| compound | case | method | Bader atomic charge q(Ir) in the electronic ground state [e] | q_Bader(Ir) with the core hole (hole charge included) [e] |
|---|---|---|---|---|
| clean Ir(111) | surface Ir atom (bonded to 9 Ir, and to O of the adsorbate; 0.1 Å above the adsorbate-free surface's top heavy atom) beside intact adsorbed EtOH, coverage 0.98 per nm² | r2SCAN on r2SCAN+rVV10 geometries | 0.11 | -0.05 |